DFT results

crystal  symmetry  case  functional  remark  result
Bi3Sb3S4Te5  P1  free-standing 2D crystal, layer count 2  r2SCAN+D3(BJ)  doubtful  orientationally averaged effective hole mass (harmonic average) 0.787 m0
ZrPd5In4  P4/mmm  (110) surface, 9.4 Å film  optB88-vdW  -  calculated band gap 0.00 eV